{"formula": "GeO2", "sg": "P3121", "case": "Hf migration by the interstitial mechanism, α-quartz, charge +2", "xc": "DFT (r2SCAN)", "remark": "only the highest hops were relaxed with spin polarisation", "migration barrier (at least along [0 0 1]) [eV]": 2.10}
{"formula": "wurtzite beryllia", "sg": "P63mc, No. 186", "case": "vacancy-mediated fluorine diffusion on the oxygen sublattice, charge state +1", "xc": "DFT (r2SCAN)", "remark": "only the highest hops were relaxed with spin polarisation", "migration barrier (at least along [1 2 0]) [eV]": 4.62}
{"formula": "rock-salt magnesia", "sg": "Fm-3m, No. 225", "case": "vacancy-mediated fluorine diffusion on the oxygen sublattice, charge state +1", "xc": "DFT (r2SCAN)", "remark": "only the highest hops were relaxed with spin polarisation", "migration barrier (at least along [1 0 1]) [eV]": 4.00}
{"formula": "zinc-blende boron nitride", "sg": "F-43m, No. 216", "case": "migration of the chlorine interstitial, charge state -1", "xc": "DFT (r2SCAN)", "remark": "only the highest hops were relaxed with spin polarisation", "migration barrier (at least along [0 1 0]) [eV]": 2.55}
{"formula": "ZrO2", "sg": "P21/c", "case": "N migration by the interstitial mechanism, monoclinic, charge -3", "xc": "DFT (r2SCAN)", "remark": "The forms with the most distant displaced atom had only the larger supercell's lighter search, so a lower path is likelier than usual", "migration barrier (along [0 0 1]) [eV]": 1.18, "upper bound on the migration barrier (within the (1 0 0) plane) [eV]": 1.53, "upper bound on the migration barrier (in all three dimensions) [eV]": 2.67}